First-principles data

gaseous P(NH2)(OtBu)2, name: aminobis(tert-butoxy)phosphine
functional: ωB97M-V//ωB97X-D3(BJ)
change in cation energy upon geometry optimization from the neutral structure: -1.01 eV

C (Fd-3m), Ti on C's site, net spin 0 μB at charge 0 and 1 μB at charge -1
functional: r2SCAN
remark: this method missed its lab check
acceptor ionization energy (0/-): 3.69 eV
(0/-) defect level below the bottom of the conduction band: 0.67 eV